According to r2SCAN+rVV10 with HSE06 band edges, the Sr(001)–LaScO₃(100) interface has a barrier height ΦBn of 1.27 eV.
According to a dielectric-dependent hybrid+SOC, a BaHf₀.₇₅Zr₀.₂₅O₃/PbZrO₃ heterostructure grown on PbZrO₃(001) has a valence-band edge of BaHf0.75Zr0.25O3 above that of PbZrO3 of -1.019 eV, a theoretical Eg(BaZr₀.₂₅Hf₀.₇₅O₃) of 5.565 eV and a theoretical Eg(PbZrO₃) of 3.495 eV.
According to DFT-r2SCAN, crystalline PtTc/a-Al₂O₃, interfacial oxygen 7 nm⁻² (remark: a learned potential made the glass; this method failed its lab check) has an effective workfunction Φ_eff of 6.266 eV.
According to HSE06+SOC, an Al₀.₉₃₇₅In₀.₀₆₂₅As/In₀.₂₅Ga₀.₇₅As₀.₇₅P₀.₂₅ heterostructure grown on GaAs(001) has a conduction-band edge of In0.25Ga0.75As0.75P0.25 above that of Al0.9375In0.0625As of -0.209 eV, a valence-band edge of Al0.9375In0.0625As above that of In0.25Ga0.75As0.75P0.25 of -0.485 eV, a theoretical Eg(In₀.₀₆₂₅Al₀.₉₃₇₅As) of 1.923 eV and a theoretical Eg(In₀.₂₅Ga₀.₇₅As₀.₇₅P₀.₂₅) of 1.229 eV.
At the r2SCAN+rVV10 level, I4/mmm NbGa3(001) on Fm-3m Co(100) shows an interfacial work of separation of 3.61 J m⁻², a minimum distance across the interface d_min of 2.39 angstrom and a Φ(NbGa₃) − Φ(Co) of -0.05 eV.
According to DFT-r2SCAN, Ca₂N/Ge(110) has an interface energy of -0.14 J m⁻².
According to r2SCAN+rVV10, trigonal SiTe₂(0001) on top of rhombohedral AlF₃(101̄1) (remark: this method failed a lab check: work of separation) has an interfacial work of separation of 0.16 J m⁻².
According to r2SCAN with HSE06 band edges, AuCu/AlGaN₂(0001) (remark: this method failed its lab check) has a barrier height ΦBn of 1.69 eV and a barrier height ΦBp of 2.50 eV.